Simulation summary

KMnSbI6 [P312] by DFT-HSE06 → ΔHf -0.92 eV/atom
La2Pd3TiGe4 [C222], Pt substituting for Pd (5-fold site), 1 in 9 by BEEF-vdW → density of states within about 0.4 eV of the Fermi energy 0.526 states/eV per atom
triiron aluminide [No. 225], mercury substituting for aluminum, on 1 of 8 sublattice sites by DFT-PBEsol → energy of substitution 2.48 eV
Rb₂YScS₄ (112̄0) [No. 164], 9.8-Å-thick slab by DFT (LDA) → valence band maximum below the vacuum level 4.35 eV